## NaYSi₄ (I4̄m2, No. 119)
r2SCAN results
theoretical band-gap energy: 0.00 eV

## HfNbC₂ (P4/mmm, No. 123), (110) slab
r2SCAN results
workfunction: 3.53 eV

## YPd4 (Imma)
r2SCAN results
E_form: -0.67 eV/atom

## NaCSO₃F₃ (R3̄, No. 148)
r2SCAN+rVV10 results
net spin moment: 0.00 μ_B/atom

## Ag₂SiTeS₂ (Imm2, No. 44)
r2SCAN+rVV10 results
hydrogenic acceptor binding energy: 94.8 meV
acceptor Bohr radius: 7.3 angstrom
static permittivity εs in the screened Coulomb potential of a point charge: 9.7

## Ba₂LaTaO₆ (C2/m, No. 12)
r2SCAN results
static permittivity εs in the screened Coulomb potential of a point charge: 38.1

## higher manganese silicide Mn₄Si₇, point defect Hᵢ
r2SCAN results
Eb of one added H atom: -1.21 eV
relaxation volume of one H interstitial: 2.6 Å³
net cell magnetic moment change ΔM for one added H atom: 1 μB

## BaAuGa (P6₃/mmc, No. 194), (0001) slab
LDA results
surface energy: 0.75 J m-2

## AuIn₃₁Sb₃₂ (P4̄3m, No. 215)
r2SCAN+rVV10 results
shear modulus of elasticity: 16 GPa
Young modulus: 44 GPa

## GdCd₂Sn (P4/mmm, No. 123)
r2SCAN results
volumetric mass density: 8.61 g/cm³
energy relative to competing phases: -20 meV/atom
cohesive energy: 2.80 eV/atom
electronic DOS g(EF): 0.32 per eV per atom

## Ni₃IrSi₄ (P2₁/m, No. 11)
RPBE results
remark: on (012)
electrochemical double layer capacitance per unit area at the RPBE level: 15.7 μF/cm²
DFT-RPBE potential of zero charge (pzc): -0.06 V

## Mg₂PN₃ (Cmc2₁, No. 36), point defect C_P
the study of a defect (r2SCAN, against HSE06's band edges, with one trapped carrier's self-interaction removed) results
mid-gap defect formation energy in the most favourable chemical-potential limit: 2.69 eV